First-principles data

Mg$_6$AgIn$_3$ (P2$_1$/m) was studied in r2SCAN+rVV10, where its calculated energy band gap equals 0.00 eV.